Simulation summary

vdW-DF3-opt2 run on Ta2NbSb [P4_2/mmc, #131], Ta_{Nb}^{0} defect, 32-site supercell, all Δμ = 0 relative to the elemental phases (remark: doubtful: it includes the strain energy of another functional's geometry) finished: formation enthalpy = 0.27 eV
GGA-PBEsol run on RhGa4Al [I4/mcm, #140], Sn_{Al} defect, site fraction 1/4 (remark: doubtful) finished: substitution energy = 0.74 eV